Calculated properties

compound  symmetry  system  theory  result
SnPt2Pu2  P4/mbm  -  PBEsol  total magnetic moment per atom 2.04 μ_B/atom
LaCdSrBaTe4  Imma  Imma order with 100% unlike pairs  PBEsol  polycrystalline transverse sound velocity 1.680 km/s; Debye temperature derived from elastic moduli 172.6 K
Fe3NiO6  Cmmm  -4.5% uniaxial strain along [001]  HSE06  calculated bandgap energy 0.00 eV
ordered In0.5Al0.5S  C2/m  -  r²SCAN+rVV10  crystallographic density Dx 3.451 g/cm³; mean distance to the closest neighbouring atom 2.357 angstrom; lattice constant a 10.40 angstrom; lattice parameter b 5.775 angstrom; c 6.606 angstrom; conventional-cell β 92.87 deg